Computed values

## orthorhombic-I HfO2, Hf-site Al (Al_Hf)
DFT-HSE06 results
(3+/+) transition level above the valence band: 0.62 eV
(3+/+) transition level below the conduction band: 5.35 eV
(+/-) transition level above the valence band: 1.48 eV
(+/-) transition level below the conduction band: 4.49 eV